First-principles data

Compound  Symmetry  Theory  Result
Ru₂FeGa  Fm3̄m, #225  DFT (r2SCAN)  stiffness coefficient c11 347 GPa; stiffness coefficient c12 180 GPa; stiffness coefficient c44 151 GPa
TiMo₃Ga₂C₂  P3m1, #156  DFT (r2SCAN)  stiffness coefficient c11 319 GPa; stiffness coefficient c12 95.9 GPa; stiffness coefficient c13 151 GPa; stiffness coefficient c33 307 GPa; stiffness coefficient c44 143 GPa; stiffness coefficient c14 -2.9 GPa
AgScP2O7  C2  DFT (r2SCAN)  stiffness coefficient c11 232 GPa; stiffness coefficient c12 85.3 GPa; stiffness coefficient c13 97.4 GPa; stiffness coefficient c22 174 GPa; stiffness coefficient c23 119 GPa; stiffness coefficient c33 202 GPa
Sc₈C₂N₃  C2/m, #12  DFT (r2SCAN)  stiffness coefficient c46 -11.1 GPa